First-principles data

When amorphous Si76H24 at 2.285 g/cm³ is calculated with DFT (r2SCAN) (remark: a learned potential made the glass), the dielectric constant κ (static) is 15.6.

We ran DFT (r2SCAN) on SnO2-ZnO-Al2O3-WO3 glass (26.7 mol% ZnO, 10.7 mol% WO3 and 7 mol% Al2O3, balance SnO2) (remark: a learned potential made the glass) and found that its dielectric constant κ (static) is 13.6.

When amorphous Sn78Al11Zn11 oxide is calculated with DFT (r2SCAN) (remark: a learned potential made the glass), the dielectric constant κ (static) is 13.6.

We ran DFT (r2SCAN) on La2O3-HfO2-Ta2O5 glass (41.3 mol% HfO2 and 17.5 mol% Ta2O5, balance La2O3) (remark: a learned potential made the glass) and found that its dielectric constant κ (static) is 21.3.

When Si0.35C0.16N0.49 glass (ρ = 2.818 g/cm³) is calculated with DFT (r2SCAN) (remark: a learned potential made the glass), the dielectric constant κ (static) is 9.00.

We ran DFT (r2SCAN) on As26Ge27S12Se35 glass (remark: a learned potential made the glass) and found that its dielectric constant κ (static) is 10.9.

We ran DFT (r2SCAN) on Y2O3-TiO2 glass (48.5 mol% TiO2, balance Y2O3) (remark: a learned potential made the glass) and found that its dielectric constant κ (static) is 21.5.

We ran DFT (r2SCAN) on As26Ge27S12Te35 glass (remark: a learned potential made the glass) and found that its dielectric constant κ (static) is 17.2.